transition-state theory on r2SCAN+rVV10 run on one Au adatom on strained Cu(110) (εxx = εyy = +1.5%) (remark: not checked against measurements) finished: single-path hopping rate in the most favourable direction at 25 °C = 290000 s⁻¹, single-path hopping rate in the most favourable direction at 100 °C = 6.5e+06 s⁻¹, single-path hopping rate in the most favourable direction at 250 °C = 2.2e+08 s⁻¹, single-path hopping rate in the most favourable direction at 400 °C = 1.6e+09 s⁻¹